Calculations on solid Fe(C12H13)(C5H5) (C12H13 has SMILES C1=CC(CCc2ccc[cH-]2)=CC1) (molecular solid with P21/c symmetry, 4-formula-unit primitive cell, idealized ordered version of a disordered crystal) with rev-vdW-DF2 yield a mean Fe-C bond length of 2.036 Å, a shortest intermolecular H-H contact of 2.07 Å, a shortest intermolecular C-H contact of 2.70 Å, a shortest intermolecular C-C contact of 3.50 Å and a shortest intermolecular Fe-C contact of 4.20 Å.